| Crystal | Space group | Case | Functional | Remark | Result |
|---|---|---|---|---|---|
| BiAgRb2Br6 | No. 225 | -1% uniaxial strain along [111] | r2SCAN | - | elastic strain energy 0.222 meV/atom; uniaxial stress σ (positive in tension) -0.188 GPa |
| Cu2AgAlNi12 | No. 2 | +3% biaxial strain in the (010) plane, other dimensions held | EAM (force field) | - | elastic strain energy 16.92 meV/atom; mean in-plane stress σ∥ (positive = tensile) 6.819 GPa |
| monoclinic magnesium tungstate | - | +0.5% biaxial strain in the (001) plane | r2SCAN | - | elastic strain energy 0.340 meV/atom; mean in-plane stress σ∥ (positive = tensile) 1.326 GPa |
| PdAg2O2 | No. 71 | +2% biaxial strain in the (010) plane, other dimensions held | PET-MAD-S 1.6 (machine-learned potential) | - | elastic strain energy 5.823 meV/atom; mean in-plane stress σ∥ (positive = tensile) 3.238 GPa |
| wurtzite indium phosphide | - | -1.6% biaxial strain in the (10-10) plane | PET-OMat-S (machine-learned potential) | - | elastic strain energy 4.849 meV/atom; mean in-plane stress σ∥ (positive = tensile) -1.880 GPa |
| Ag3NO3Se | No. 161 | +1.5% uniaxial strain along [1-100] | PET-MAD-S 1.6 (machine-learned potential) | - | elastic strain energy 0.144 meV/atom; uniaxial stress σ (positive in tension) 0.255 GPa |
| KRbH2S2O6 | No. 1 | +3% uniaxial strain along [001], other dimensions held | r2SCAN | - | elastic strain energy 0.599 meV/atom; uniaxial stress σ (positive in tension) 0.863 GPa |
| Al5Ni3IrRu | No. 99 | +3% biaxial strain in the (001) plane, other dimensions held | r2SCAN | doubtful | elastic strain energy 27.06 meV/atom |
| HfSi4C4Sn | No. 8 | -1.5% biaxial strain in the (001) plane | PET-MAD-S 1.6 (machine-learned potential) | - | elastic strain energy 6.209 meV/atom; mean in-plane stress σ∥ (positive = tensile) -4.870 GPa |
| stannite ZnCu2SiTe4 | No. 121 | +3% biaxial strain in the (110) plane | AM05 | - | elastic strain energy 14.79 meV/atom; mean in-plane stress σ∥ (positive = tensile) 2.957 GPa |
| AlN | F-43m | +4.5% shear strain between [110] and [001] | r2SCAN+D3(BJ) | - | elastic strain energy 12.94 meV/atom; τ_shear 8.885 GPa |
| alpha-molybdenum ditelluride | - | +4.5% shear strain between [11-20] and [0001] | LDA | - | elastic strain energy 4.077 meV/atom; τ_shear 1.146 GPa |
| CdTeMoO6 | No. 113 | +3% uniaxial strain along [110] | rVV10 | - | elastic strain energy 4.124 meV/atom; uniaxial stress σ (positive in tension) 2.986 GPa |
| Pb4SSe2Te | C2/m | -1.5% biaxial strain in the (001) plane | GFN1-xTB (tight binding) | - | elastic strain energy 5.402 meV/atom; mean in-plane stress σ∥ (positive = tensile) -2.203 GPa |
| wurtzite-derived β-copper gallium oxide | - | -2.4% biaxial strain in the (010) plane, other dimensions held | MACE-MPA-0 (machine-learned potential) | - | elastic strain energy 6.180 meV/atom; mean in-plane stress σ∥ (positive = tensile) -3.921 GPa |
| bismuth oxide | No. 159 | -3.6% biaxial strain in the (0001) plane | MACE-MPA-0 (machine-learned potential) | - | elastic strain energy 13.44 meV/atom; mean in-plane stress σ∥ (positive = tensile) -3.974 GPa |